Task: estimate the hybrid DFT (HSE06) result for K₂TiI₄Cl₂ (space group C2/m, no. 12).
Answer: calculated smallest direct gap 1.75 eV, calculated band-gap energy (incl. SOC) 1.67 eV and calculated minimum direct band gap with spin-orbit coupling 1.70 eV